When the hydrogen–oxygen-vacancy complex in the vicinity of the Ge(001)–HfO2 interface (0.4 Å into the amorphous HfO2 from interface 1, the upper (001) face of Ge against HfO2) is calculated with HSE06 hybrid DFT (remark: one site in one model; this method missed its lab check), the Fermi-contact term A_iso for Ge-73, atom of highest spin density, q = 0 is -204.4 MHz.